Simulation summary

Task: estimate the TPSS result for Y2AlSc4N7 [C2/m] (remark: doubtful: it includes the strain energy of another functional's geometry).
Answer: energy of mixing from Y3Sc4N7 and Al3Sc4N7 in the C2/m structure 62.80 meV/atom